DFT results

The Ga_Al-Vac_O complex in corundum (aluminum oxide) (charge +1, spin 1/2, about C1 symmetry, nucleus: Al with 5 O at 1.83 to 1.94 Å, 3.3 Å from the atom with the most spin) was studied in r2SCAN on HSE06 geometries (remark: this charge is never the stable one), where its quadrupole coupling constant C_Q(²⁷Al) equals 7.86 MHz and its local spin population from Voronoi analysis equals 0.145 electrons.